## amorphous InGaZnO4 quenched at 270 K/ps, Zn atom (neighbours O at 1.87, 2.00 and 2.12 Å; H at 1.64 Å; nearest metal Ga at 2.95 Å; 1.64 Å from the defect) at interstitial H (charge -1; as H on metal; nearest metals Zn at 1.6 Å, In at 2.1 Å, Ga at 2.3 Å, Ga at 2.9 Å and Ga at 3.0 Å)
LAK on r²SCAN geometries results
remark: such values missed their lab check; a learned potential made the glass; usually not the lowest form at this charge
⁶⁷Zn C_Q: 25.6 MHz
EFG tensor asymmetry: 0.66